Simulation summary

- Ti2Ni2Be15 (R-3m): r2SCAN mass density 3.37 g/cm3, energy above the lowest-energy combination of other phases 23 meV/atom, atomization energy per atom 4.24 eV per atom, DOS at the Fermi level 0.32 per eV per atom
- Sr2CoN2 (I4/mmm): r2SCAN mass density 4.70 g/cm3, energy above the lowest-energy combination of other phases -3 meV/atom, atomization energy per atom 4.26 eV per atom
- KBa2IO6 (Fm-3m): r2SCAN mass density 5.54 g/cm3, energy above the lowest-energy combination of other phases 17 meV/atom, atomization energy per atom 4.24 eV per atom
- Ca4MnO5 (I4/m): r²SCAN+U mass density 3.72 g/cm3, energy above the lowest-energy combination of other phases 16 meV/atom
- KMgBO3 (P213): r2SCAN mass density 2.57 g/cm3, energy above the lowest-energy combination of other phases 1 meV/atom, atomization energy per atom 5.51 eV per atom [experiment: density = 2.543 g/cm³ (powder, X-ray density, X-ray diffraction)]
- NaCa3Fe3AlSi8O24 (P1): r²SCAN+U mass density 3.58 g/cm3, energy above the lowest-energy combination of other phases 1 meV/atom
- ZrAl4C4 (P-3m1): r2SCAN mass density 3.86 g/cm3, energy above the lowest-energy combination of other phases 18 meV/atom, atomization energy per atom 6.01 eV per atom, DOS at the Fermi level 0.14 per eV per atom
- CuGeON (Pmc21): r2SCAN mass density 5.23 g/cm3, energy above the lowest-energy combination of other phases 102 meV/atom, atomization energy per atom 4.48 eV per atom
- FeGaAl (Pmmm): r2SCAN mass density 5.47 g/cm3, energy above the lowest-energy combination of other phases 13 meV/atom, atomization energy per atom 3.87 eV per atom, DOS at the Fermi level 0.09 per eV per atom
- Fe7Ni5 (Cmmm): r2SCAN mass density 8.29 g/cm3, energy above the lowest-energy combination of other phases 55 meV/atom, atomization energy per atom 4.70 eV per atom, DOS at the Fermi level 0.69 per eV per atom
- Na4WO5 (P-1): r2SCAN mass density 4.98 g/cm3, atomization energy per atom 4.82 eV per atom
- TaCo2Pd (R-3m): r2SCAN mass density 12.79 g/cm3, energy above the lowest-energy combination of other phases 70 meV/atom, atomization energy per atom 5.54 eV per atom, DOS at the Fermi level 0.51 per eV per atom
- Mn4Co8Ga3Ge (R-3m): r2SCAN mass density 8.83 g/cm3, energy above the lowest-energy combination of other phases 1 meV/atom, atomization energy per atom 4.18 eV per atom, DOS at the Fermi level 0.53 per eV per atom
- HgSH (P21/c): r²SCAN+D4 mass density 6.31 g/cm3, energy above the lowest-energy combination of other phases 31 meV/atom
- RuB (F-43m): r2SCAN mass density 7.29 g/cm3, energy above the lowest-energy combination of other phases 830 meV/atom, atomization energy per atom 5.75 eV per atom, DOS at the Fermi level 0.58 per eV per atom
- Fe4AlGe (P3m1): r2SCAN mass density 7.41 g/cm3, atomization energy per atom 4.34 eV per atom
- Sr3ScAu4 (Im-3m): r2SCAN mass density 9.12 g/cm3, energy above the lowest-energy combination of other phases 145 meV/atom, atomization energy per atom 3.56 eV per atom, DOS at the Fermi level 0.71 per eV per atom
- NiP4O11 (P21/c): r²SCAN+U+rVV10 mass density 2.96 g/cm3, energy above the lowest-energy combination of other phases 1 meV/atom
- LaCoSi3 (I4mm): r2SCAN mass density 5.60 g/cm3, energy above the lowest-energy combination of other phases -5 meV/atom, atomization energy per atom 5.15 eV per atom, DOS at the Fermi level 0.37 per eV per atom
- Mn2VGe (Fm-3m): r2SCAN mass density 6.98 g/cm3, energy above the lowest-energy combination of other phases 0 meV/atom, atomization energy per atom 4.00 eV per atom, DOS at the Fermi level 0.25 per eV per atom
- BaCaZr8(PO4)12 (P-1): r²SCAN+rVV10 mass density 3.35 g/cm3, energy above the lowest-energy combination of other phases 1 meV/atom, atomization energy per atom 6.36 eV per atom
- CsK2Ag3As2 (R-3m): r2SCAN mass density 4.90 g/cm3, energy above the lowest-energy combination of other phases -20 meV/atom, atomization energy per atom 2.56 eV per atom
- ordered PtSe0.25S0.75 (P-4m2): r2SCAN mass density 10.24 g/cm3, energy above the lowest-energy combination of other phases 14 meV/atom, atomization energy per atom 4.76 eV per atom
- Cu2GeTeS2 (Cc): r2SCAN mass density 5.20 g/cm3, energy above the lowest-energy combination of other phases 22 meV/atom, atomization energy per atom 3.61 eV per atom
- Cd3TeSe2 (Cc): r²SCAN+rVV10 mass density 5.68 g/cm3, energy above the lowest-energy combination of other phases 7 meV/atom, atomization energy per atom 2.63 eV per atom
- Y2GeAs (Cmcm): r2SCAN mass density 5.65 g/cm3, energy above the lowest-energy combination of other phases 18 meV/atom, atomization energy per atom 5.13 eV per atom, DOS at the Fermi level 0.32 per eV per atom
- MnFe7 (I4/mmm): r2SCAN mass density 7.59 g/cm3, energy above the lowest-energy combination of other phases 59 meV/atom, atomization energy per atom 4.43 eV per atom, DOS at the Fermi level 0.66 per eV per atom
- B2 ZrZn: r2SCAN mass density 7.08 g/cm3, energy above the lowest-energy combination of other phases -30 meV/atom, atomization energy per atom 3.89 eV per atom, DOS at the Fermi level 0.16 per eV per atom
- Sr4SbAsO (I4mm): r²SCAN+rVV10 mass density 4.62 g/cm3, energy above the lowest-energy combination of other phases -1 meV/atom, atomization energy per atom 4.22 eV per atom
- CaNi5 (P6/mmm): PBEsol mass density 7.02 g/cm3, DOS at the Fermi level 1.18 per eV per atom [experiment: density = 6.5 g/cm³]
- FeCo6 (R-3): r2SCAN mass density 8.88 g/cm3, energy above the lowest-energy combination of other phases 59 meV/atom, atomization energy per atom 4.72 eV per atom, DOS at the Fermi level 0.73 per eV per atom
- TaPt2 (Cmcm): r2SCAN mass density 19.62 g/cm3, energy above the lowest-energy combination of other phases -64 meV/atom, atomization energy per atom 7.26 eV per atom, DOS at the Fermi level 0.35 per eV per atom